| Crystal | Space group | Method | Bulk modulus [GPa] |
|---|---|---|---|
| Rb2TeBrCl5 | No. 8 | DFT-PBEsol | 11 |
| Zr8MgAl | No. 83 | hybrid DFT (HSE06) | 87 |
| Y2NiP | No. 38 | DFT-PBEsol | 96 |
| SrCuGa2Sn | No. 44 | DFT-PBEsol | 61 |
| Mg2SeBr2 | P-3m1 | rev-vdW-DF2 | 28 |
| CsPtO6I | No. 149 | DFT-PBEsol | 55 |
| Rb3LuBr6 | R-3 | SevenNet-0 (machine-learned potential) | 12 |
| VCuAl2 | No. 123 | hybrid DFT (HSE06) | 142 |